r2SCAN ΔSCF predicts that Ir$_\text{i}$ in alpha-Al$_2$O$_3$ [#167] (charge -1, atom: Ir with 3 O at 1.99 to 2.41 Å and 3 Al at 2.20 to 2.29 Å, part of the defect) (remark: such values missed their lab check, which had only other elements; the frozen core may make Ir's shifts too large) has an Ir 4f core-level binding energy shift relative to substitutional Ir on the Al site in charge state 0 of -3.86 eV, an initial-state component of the Ir 4f XPS chemical shift, referenced to iridium substituting for aluminum in the 0 charge state of -3.59 eV and a final-state contribution to the Ir 4f core-level shift relative to Ir on the Al site in charge state 0 of -0.27 eV.
r2SCAN ΔSCF predicts that Ir$_\text{i}$ in beta-Si$_3$N$_4$ (charge -1, atom: Ir with 4 N at 2.15 to 2.78 Å and 4 Si at 2.29 to 2.72 Å, part of the defect) (remark: such values missed their lab check, which had only other elements; the frozen core may make Ir's shifts too large) has an Ir 4f core-level binding energy shift relative to interstitial Ir in charge state -3 of 1.05 eV, an initial-state component of the Ir 4f XPS chemical shift, referenced to the iridium interstitial in the -3 charge state of 1.08 eV and a final-state component of the Ir 4f CLS (vs. Ir_i with q = -3) of -0.03 eV.
r2SCAN ΔSCF predicts that Ir$_\text{Hf}$ in monoclinic HfO$_2$ (charge -3, atom: Ir with 4 O at 2.01 to 2.08 Å and 1 Hf at 2.66 Å, part of the defect) (remark: such values missed their lab check, which had only other elements; the frozen core may make Ir's shifts too large) has an Ir 4f core-level binding energy shift relative to substitutional Ir on the Hf site in charge state -1 of -2.58 eV, an initial-state component of the Ir 4f XPS chemical shift, referenced to iridium substituting for hafnium in the -1 charge state of -2.20 eV and a final-state contribution to the Ir 4f core-level shift relative to Ir on the Hf site in charge state -1 of -0.38 eV.
HSE06 ΔSCF on r2SCAN geometries predicts that Ir$_\text{C}$ in C [#227] (charge -1, atom: Ir with 13 C at 1.84 to 2.58 Å, part of the defect) (remark: such values missed their lab check, which had only other elements; the frozen core may make Ir's shifts too large) has an Ir 4f core-level binding energy shift relative to substitutional Ir on the C site in charge state +1 of -3.62 eV.